DFT results

Q: What does r²SCAN+rVV10 give for C7H4OClF(111) in P2_1/c?
A: The surface energy σ is 0.17 J/m^2.

Task: estimate the HSE06 result for Na3Sc(BO3)2 in P2_1/c.
Answer: calculated E_g 5.56 eV

Task: estimate the r²SCAN result for CuNi2Te4 in Fd-3m.
Answer: shear modulus 27 GPa and elastic modulus (E) 72 GPa

Task: estimate the r²SCAN result for NaPd5Si2(110) in Immm.
Answer: E_vac − E_F 4.15 eV